{"formula": "pristine Ru(0001)", "case": "reaction Ru(tmm)(CO)3 → C7H5O3Ru* + H* (by C-H scission; Ru(tmm)(CO)3 = tricarbonyl(trimethylenemethane)ruthenium) at a full inhibitor layer of ethanol (bound by EtOH → C2H5O* + ½ H2; 5.7 per nm²), 1.57 nm² supercell", "xc": "rev-vdW-DF2//r2SCAN+rVV10", "remark": "not checked against measurements; an unconfirmed saddle; the inhibitors move aside, over an unknown barrier", "ΔETS (vs. separated reactants) [eV]": 0.96, "activation barrier relative to the adsorbed state [eV]": 1.33, "inhibitor-induced shift in transition-state energy (inhibited minus uninhibited surface, each at its best site) [eV]": 4.00}
{"formula": "a-Si3N4 slab terminated by NH2 (4.3 nm⁻²) and NH (4.3 nm⁻²)", "case": "reaction [C2F3O2]* + Hf(NMe2)4 → NMe2* + [C2F3O2]Hf(NMe2)3 (Hf(NMe2)4 = tetrakis(dimethylamido)hafnium) at a full inhibitor layer of CF3COOH (bound by CF3COOH + NH2* → C2O2F3* + NH3; 3.4 per nm²), 1.16 nm² supercell", "xc": "rev-vdW-DF2//r2SCAN+rVV10", "remark": "not checked against measurements; an unconfirmed saddle; its edge-sharing tetrahedra may be unusually reactive; one patch of a glass that a learned potential made; the slab has a lower form", "ΔETS (vs. separated reactants) [eV]": 2.12, "activation barrier relative to the adsorbed state [eV]": 2.74}
{"formula": "a-SiO2", "case": "reaction Si-O + HBr → Si-Br + H-O of one molecule with one Si-O bond, search over bonds of this kind, lowest result", "xc": "rev-vdW-DF2 on r2SCAN+rVV10 geometries", "remark": "barely checked against measurements; a learned potential made the glass; probably about 0.2 eV too low, to judge by coupled cluster on molecules", "ETS (vs. free gas + empty glass) [eV]": 0.59}
{"formula": "amorphous HfO2 with 6.7 OH/nm²", "case": "reaction Hf(NMe2)4 → HfC8H24N4(H)* (in which the surface's O-H bond parts, with what it took from the surface in brackets; Hf(NMe2)4 = tetrakis(dimethylamido)hafnium) at a full inhibitor layer of trichloro(propyl)silane (bound by Si(nPr)Cl3 + H* → SiC3H7Cl2* + HCl; 2.5 per nm²), less one molecule per cell,, 1.19 nm² supercell", "xc": "rev-vdW-DF2//r2SCAN+rVV10", "remark": "not checked against measurements; one patch of a glass that a learned potential made", "ΔETS (vs. separated reactants) [eV]": -0.65, "activation barrier relative to the adsorbed state [eV]": 0.17, "inhibitor-induced shift in transition-state energy (inhibited minus uninhibited surface, each at its best site) [eV]": 1.22}
{"formula": "pristine Cu(111)", "case": "reaction MoO2Cl2 → MoO2Cl* + Cl* at a full inhibitor layer of butanethiol (bound by BuSH → C4H9S* + ½ H2; 6.1 per nm²), less one molecule per cell,, 1.48 nm² supercell", "xc": "r2SCAN+rVV10", "remark": "not checked against measurements; from a constrained structure, not a true saddle; the inhibitors move aside, over an unknown barrier; the top may be a constrained point on the way into the layer", "ΔETS (vs. separated reactants) [eV]": -0.76, "inhibitor-induced shift in transition-state energy (inhibited minus uninhibited surface, each at its best site) [eV]": 0.61}
{"formula": "amorphous Al2O3 with 7.2 OH/nm²", "case": "reaction [C6H4N3]* + MoCl5 → Cl* + [C6H4N3]MoCl4 at a full inhibitor layer of benzotriazole (bound by benzotriazole + OH* → C6H4N3* + H2O; 3.6 per nm²), 1.11 nm² supercell", "xc": "optB88-vdW//r2SCAN+rVV10", "remark": "not checked against measurements; from a constrained structure, not a true saddle; one patch of a glass that a learned potential made; the slab has a lower form", "ΔETS (vs. separated reactants) [eV]": 1.41, "activation barrier relative to the adsorbed state [eV]": 2.16}
{"formula": "pristine W(110)", "case": "reaction Hf(NMe2)4 → C8H23HfN4* + H* (by C-H scission; Hf(NMe2)4 = tetrakis(dimethylamido)hafnium) at a full inhibitor layer of chlorotrimethylsilane (bound by SiMe3Cl → SiC3H9* + Cl*; 2.0 per nm²), 1.48 nm² supercell", "xc": "r2SCAN+rVV10", "remark": "not checked against measurements; the inhibitors move aside, over an unknown barrier", "ΔETS (vs. separated reactants) [eV]": -0.01, "activation barrier relative to the adsorbed state [eV]": 0.94, "inhibitor-induced shift in transition-state energy (inhibited minus uninhibited surface, each at its best site) [eV]": 3.61}